- purple plague (Al<sub>2</sub>Au) (Fm-3m), (111) face, 6.9 Å thick: DFT (r2SCAN) DOS within ~0.2 eV of E<sub>F</sub> 0.567 states/eV per atom
- hexagonal LiMg<sub>2</sub> (P6<sub>3</sub>/mmc), (0001) face, 7.6 Å thick: r2SCAN+D3(BJ) (remark: doubtful) DOS within ~0.2 eV of E<sub>F</sub> 0.483 states/eV per atom
- ZrTiGeSi3 (C2), (100) surface, 8.7 Å film: DFT (PBEsol) DOS within ~0.2 eV of E<sub>F</sub> 0.489 states/eV per atom
- SrCu2Sb2 (P4/nmm), (100) surface, 6.8 Å film: DFT (PBEsol) DOS within ~0.2 eV of E<sub>F</sub> 0.410 states/eV per atom
- orthorhombic ordered NbAs<sub>0.5</sub>P<sub>0.5</sub> (Imm2), (100) face, 5.0 Å thick: PW91 DOS within ~0.2 eV of E<sub>F</sub> 0.792 states/eV per atom
- Cr3S4-type Fe<sub>3</sub>Se<sub>4</sub>: DFT (PBE) DOS within ~0.2 eV of E<sub>F</sub> 0.846 states/eV per atom, spin polarization ratio near the Fermi energy -43.63 %, largest single-site spin moment (m<sub>max</sub>) 1.781 μB [lab value: ordered moment 2.89 μB (monoclinic, pseudo NiAs type, powder, for Fe, 4.2 K, Fe(1) site, 2(c), neutron diffraction)]
- PdBiSb (P-1): DFT (PBE) DOS within ~0.2 eV of E<sub>F</sub> 0.416 states/eV per atom
- Ag<sub>2</sub>NiSn, (100)-oriented film, thickness ≈ 9 Å, indices referred to the ordered cell, Cu substituted for the outermost Ni: DFT (r2SCAN) DOS within ~0.2 eV of E<sub>F</sub> 0.411 states/eV per atom
- tetragonal Ga<sub>2</sub>Zr<sub>3</sub> (P4/mbm), (100) face, 14.5 Å thick: DFT (PBEsol) DOS within ~0.2 eV of E<sub>F</sub> 1.205 states/eV per atom
- Ga<sub>2</sub>Y, (11-20)-oriented film, thickness: approx. 8 Å: DFT (PBE) (remark: doubtful) DOS within ~0.2 eV of E<sub>F</sub> 0.782 states/eV per atom
- orthorhombic IrNiSi<sub>2</sub> (Pmn2<sub>1</sub>): DFT (r2SCAN) DOS within ~0.2 eV of E<sub>F</sub> 0.156 states/eV per atom
- Y2Pd2Pb (P4/mbm), (100) surface, 3.9 Å film: DFT (r2SCAN) (remark: doubtful) DOS within ~0.2 eV of E<sub>F</sub> 0.676 states/eV per atom
- MnO, (001)-oriented film, thickness: approx. 11 Å: DFT (PBE) (remark: not the ground state) DOS within ~0.2 eV of E<sub>F</sub> 0.336 states/eV per atom, spin polarization ratio near the Fermi energy 37.47 %, largest single-site spin moment (m<sub>max</sub>) 4.402 μB
- tetragonal CuO (P4<sub>2</sub>/mmc), (101) face, 5.0 Å thick: DFT (PBE) DOS within ~0.2 eV of E<sub>F</sub> 0.655 states/eV per atom
- tetragonal AgCuIn<sub>4</sub> (I422), (100) face, 13.8 Å thick: DFT (r2SCAN) DOS within ~0.2 eV of E<sub>F</sub> 0.423 states/eV per atom
- orthorhombic GeSiTi (F222), (110) face, 6.4 Å thick: DFT (LDA) DOS within ~0.2 eV of E<sub>F</sub> 0.484 states/eV per atom